Calculated properties

We ran r²SCAN+rVV10 on one Kr atom in P2O5-SiO2 glass with an atomic ratio Si:P of 8:1 (model composition Si32P4O74) (at one cell's lowest site, centred 3.02 Å from the nearest atom of the undisturbed glass, closest contact Kr to O 3.21 Å, at rest) (remark: the glass is a bond-switching model) and found that its Bader charge of Kr is 0.02 e, its largest displacement of an atom of the glass is 0.35 Å and its strain energy of the glass is 0.02 eV.
When one Kr atom in a-C:H with a hydrogen content of 36 at.% (simulation cell C96H54) (at one cell's lowest site, centred 2.38 Å from the nearest atom of the undisturbed glass, closest contact Kr to H 2.60 Å, at rest) is calculated with r²SCAN+rVV10 (remark: the glass is a bond-switching model), the Bader charge of Kr is 0.00 e, the largest displacement of an atom of the glass is 0.27 Å and the strain energy of the glass is 0.07 eV.
When one Kr atom in amorphous Si2N2O (at one cell's lowest site, centred 2.52 Å from the nearest atom of the undisturbed glass, closest contact Kr to O 2.74 Å, at rest) is calculated with r²SCAN+rVV10 (remark: a learned potential made the glass), the Bader charge of Kr is 0.00 e, the largest displacement of an atom of the glass is 0.25 Å and the strain energy of the glass is 0.29 eV.